{"formula": "(111) surface of aluminum, initially bare, with 10.9 oxygen atoms added per square nanometer", "case": "recoil ejection of Al from the surface, surface-normal outward recoil, Al with 9 Al-Al / 3 Al-O bonds to the surface, 0.68 Å below the topmost atom, lateral cell 0.83 nm², 0 K", "xc": "r2SCAN molecular dynamics", "remark": "not checked against measurements", "estimated final outward KE of ejected Al following a recoil of 9.519 eV [eV]": 0.30, "estimated final outward KE of ejected Al following a recoil of 11.54 eV [eV]": 2.65}